First-principles data

According to optB88-vdW, Ti2TaSb (P4/mmm) (remark: without LO-TO splitting) has a top zone-centre optical mode of 245 cm-1.